DFT results

With DFT-r2SCAN, we obtain for a Zn atom (with a share of the trapped electrons; neighbours O at 1.93, 2.00 and 2.00 Å; nearest metal In at 2.49 Å; 2.43 Å from the defect) at interstitial H (charge -1; as a hydroxyl; nearest metals Zn at 2.4 Å, In at 2.7 Å, In at 2.8 Å, Zn at 2.9 Å and In at 2.9 Å) in low-density a-InGaZnO4 model with ρ = 4.75 g·cm⁻³ (remark: such values missed their lab check; a learned potential made the glass; metals trap two of the electrons, and in HSE06 such forms are almost never as stable as charge +1; includes a lasting rearrangement of the glass) a quadrupole coupling C_Q of ⁶⁷Zn of -16.3 MHz and a field-gradient asymmetry η of 0.40.